Simulation summary

With r²SCAN, we obtain for a (011)-oriented surface of orthorhombic Bi3TeO7 (C2221) (remark: perhaps lowered by a distortion) a γ_surf of 0.1 J/m².